First-principles data

MgZnHg2Te4 (I-42m) by PET-MAD-S 1.6+D3(BJ) (machine-learned potential) -> bulk modulus 43 GPa
Au4In3Sn3 (P2/c) by PET-OMat-S (machine-learned potential) -> formation energy -0.17 eV per atom
Sn8Pb (I4/mmm) by BLYP (remark: doubtful) -> density of states within about 0.2 eV of the Fermi level 0.503 states/eV per atom
C20H10N4S2 (P-1), at 3 GPa by r2SCAN+D3(BJ) -> lowest optical phonon at the zone centre (negative if imaginary) 32.89 cm⁻¹
Mg2ScPd9 (R-3m), on the lattice of Mg2ScNi9 by MS1 -> density of states within about 0.4 eV of the Fermi level 0.472 states/eV per atom
InGa7Te3Se5 (P3m1), -3% (0001) biaxial strain by r2SCAN+D3(BJ) -> volume 26.0 Å³ per atom
Sc4As3S (Cmmm) by PBEsol -> calculated band gap 0.00 eV
LiCd2GaTe4 (I-4) by LDA -> lowest optical phonon at the zone centre (negative if imaginary) 37.74 cm⁻¹